Simulation summary

1. Sr2Sc2O2S3 (space group C2/m): PBEsol harmonic mean of the directional hole effective masses 0.598 mₑ, Hill-averaged shear modulus GH 34.06 GPa, VRH-averaged elastic modulus E 85.52 GPa, Poisson's ratio from the Hill-averaged bulk and shear moduli 0.255, longitudinal sound speed in the polycrystalline material 5.231 km s⁻¹
2. Al2BP2As (space group #156), (10-10)-plane biaxial strain: -1.5%: PBEsol strain energy per atom 5.515 meV per atom, mean in-plane stress (negative in compression) -3.254 GPa
3. CdZn2SeTeS (space group Cm): PBEsol average nearest-neighbor distance at the 4-coordinate Cd site 2.616 angstrom
4. GaAl2B2As5 (space group R3m): r2SCAN (remark: without LO-TO splitting) highest Γ-point phonon frequency 662 cm⁻¹
5. MnNiO2 (space group #65), at 12 GPa: PBEsol min. optical phonon freq. at Γ (imag. as negative) -61.02 cm⁻¹
6. Zr8CuAgGa2 (space group #89): r2SCAN mean atomic volume 20.2 Å^3/atom
7. KHg2BSe2S2 (space group #31): PBEsol theoretical density 5.994 g/cc, mean nearest-neighbour (NN) spacing 2.258 angstrom, unit-cell parameter a 9.399 angstrom, b lattice parameter 6.228 angstrom, lattice parameter c 6.372 angstrom, average nearest-neighbor distance at the 4-coordinate K site 3.093 angstrom
8. NiPt3Al8 (space group Pm-3m): PBEsol mean atomic volume 16.5 Å^3/atom
9. WTi2VC4 (space group #25): SevenNet-l3i5 (machine-learned potential) Hill-averaged shear modulus GH 127.1 GPa, VRH-averaged elastic modulus E 326.1 GPa, Poisson's ratio from the Hill-averaged bulk and shear moduli 0.283, longitudinal sound speed in the polycrystalline material 7.330 km s⁻¹, transverse wave speed cT in a polycrystalline solid 4.031 km s⁻¹, θD from elastic constants 619.9 K
10. MgCd2S2Se (space group I-4m2): HSE06 calculated energy band gap 2.44 eV
11. NiSnP (space group #216): SOGGA11 calculated energy band gap 0.00 eV
12. Zr2Ti2GeSi (space group P4mm), +2% biaxial strain in the (001) plane: LAK mean atomic volume 19.0 Å^3/atom
13. NaPbSb (space group F-43m): r2SCAN unit-cell parameter a 7.461 angstrom, theoretical density 5.629 g/cc, mean nearest-neighbour (NN) spacing 3.231 angstrom
14. Ta4AuIn3 (space group #123): SevenNet-l3i5 (machine-learned potential) min. optical phonon freq. at Γ (imag. as negative) 32.18 cm⁻¹
15. K4CdAs2 (space group #166), at 6 GPa: optB88-vdW average electron effective mass 0.26 mₑ
16. BiGaO3 (space group Pcca), -2.4% uniaxial strain along [001]: DD-r2SCANH calculated lowest direct bandgap 3.894 eV
17. BaZnGe (space group #194), under biaxial strain of +2.4% in the (0001) plane, other dimensions fixed: PBEsol (remark: without LO-TO splitting) highest Γ-point phonon frequency 174 cm⁻¹
18. Rb2TlI3 (space group Immm), -1.5% biaxial strain in the (001) plane: r2SCAN mean atomic volume 47.5 Å^3/atom
19. GeSiC3 (space group #166): rVV10 mean atomic volume 10.6 Å^3/atom
20. Ca2SiF8 (space group #12): r2SCAN (remark: doubtful) harmonic mean of the directional hole effective masses 3.505 mₑ
21. MgI2 (space group #186): rev-vdW-DF2 (remark: without LO-TO splitting) highest Γ-point phonon frequency 285 cm⁻¹
22. CaMg2NSb (space group #123): PET-OMAD-S (machine-learned potential) (remark: without LO-TO splitting) highest Γ-point phonon frequency 422 cm⁻¹
23. LuTi2Ga4 (space group #139), +1.2% uniaxial deformation along [001]: PET-OMAD-S (machine-learned potential) min. optical phonon freq. at Γ (imag. as negative) 57.96 cm⁻¹
24. LaZnPO (space group #166): PBEsol harmonic mean of the directional hole effective masses 0.414 mₑ, Hill-averaged shear modulus GH 53.11 GPa, VRH-averaged elastic modulus E 135.6 GPa, elastic stiffness c11 184.8 GPa, elastic stiffness c12 72.34 GPa